Crystal, Symmetry, System, Theory, Remark, Isotropic ³¹P hyperfine coupling constant [MHz], Axial hyperfine parameter b of phosphorus-31 (with A∥ = a + 2b) [MHz]
zinc-blende InP, F-43m, "Se on P's site next to a vacancy of P, charge +1, spin 1/2, about C1 symmetry, nucleus: P with 4 In at 2.55 to 2.56 Å, 2.56 Å from the atom with the most spin", r²SCAN on HSE06 geometries, this charge is never the stable one; the isotropic part lacks core polarization, 112, 16.1